Computed values

CF₃COOH → CF₃CO₂ + H (gas phase), parent molecule: trifluoroacetic acid by r2SCAN-D4//ωB97X-D3(BJ) (remark: not checked against measurements) => bond dissociation energy at 0 K 4.40 eV
gas-phase dissociative electron attachment e⁻ + TaCl3(OiPr) → TaCl3⁻ + OiPr by ωB97M-V//ωB97X-D3(BJ) (remark: not checked against measurements; a ground state's spin is unsure) => reaction threshold energy from thermochemistry at 0 K 3.27 eV
nickel monosilicide (space group Pnma, No. 62), yttrium incorporated on the nickel sublattice (Y_Ni), rich limits from the elemental reference phases or the onset of spontaneous vacancy formation, neglecting secondary compound phases by r²SCAN (remark: not checked against measurements) => E_sol(Y), Ni-rich, μ_Y = E_bulk(Y) 3.46 eV, E_sol(Y), Si-rich, μ_Y = E_bulk(Y) 2.52 eV
AlCpI2 adsorbed on Al-terminated Al3Ta(110) by rev-vdW-DF2 => ΔZPVE on adsorption -0.02 eV, adsorbate net charge from Bader charge analysis -1.04 e, work-function difference between the surface with and without the adsorbate, one adsorbate per 1.4 nm² 0.00 eV, highest adsorbate normal-mode frequency (harmonic approximation) 3131 cm⁻¹